First-principles data

tetragonal Mg3BeS4 in I-42m, No. 121
functional: vdW-DF2
electron effective mass: 0.27 mₑ

Ga4AlBP6 in P3m1
functional: HSE06
electron effective mass: 0.25 mₑ